| formula | space group | method | calculated energy band gap [eV] |
|---|---|---|---|
| KLu2FeO6 | R-3 | DFT-HSE06 | 2.54 |
| CuAuS₄Cl₂ | C2 | DFT (LDA) | 0.90 |